Calculated properties

Cl adatom on Ir(100) by GGA-PBEsol (remark: not checked against measurements) → adsorption energy from the free atom (negative if bound) -3.740 eV
Ir adatom on Pt(100) by GGA-PBEsol (remark: the same calculation in r2SCAN+rVV10 missed its lab check on metal adatoms; functionals disagree on its spin) → adsorption energy from the free atom (negative if bound) -6.822 eV
a single S adatom on Cu(100) by GGA-PBEsol (remark: not checked against measurements) → adsorption energy from the free atom (negative if bound) -5.456 eV